Computed values

Task: estimate the r2SCAN result for a (10-11)-oriented surface of Ca4Ag3Sn in R-3m, No. 166 (Ag termination above Ca, Ag, Ca and Sn and, on the other side, Ca termination above Ag, Ca and Sn).
Answer: mean specific surface energy 0.79 J m⁻² and average tensile surface stress (τ_11 + τ_22)/2 0.3 N/m

Task: estimate the r2SCAN+U+rVV10 result for a (100)-oriented surface of Cr2XeF10 in P-1, No. 2 (F termination above XeF).
Answer: specific surface energy 0.14 J m⁻²

Task: estimate the r2SCAN result for a (110)-oriented surface of BaTiOF4 in Pbcm, No. 57 (F termination above Ba, from the bulk band edges).
Answer: E_vac − E_CBM 3.25 eV

Q: What does r2SCAN give for a vacancy on the O sublattice adjacent to a vacancy on the Sn sublattice in rutile SnO2 in P42/mnm, No. 136 (remark: the host may rearrange around v_O–v_Sn(+1); v_O–v_Sn can rearrange into a lower defect)?
A: The trap level E_t − E_v (+1/-1) is 0.66 eV.